Calculated properties

formula; symmetry; functional; remark; energy of mixing from ZrPdNi2Si4 and ZrIrNi2Si4 in the Pm structure [meV/atom]
Zr2IrPdNi4Si8; Pm; DFT-PBE; doubtful: it includes the strain energy of another functional's geometry; -10.35